DFT results

Q: What does DFT (PBE) give for NbTiO$_4$ (010) (Cmmm) (13.6 Å film)?
A: The surface energy per unit area is 0.42 J/m2.

Q: What does r2SCAN meta-GGA give for Nb$_2$CN (11$\bar{2}$0) (R$\bar{3}$m) (6.3 Å film)?
A: The surface energy per unit area is 2.85 J/m2.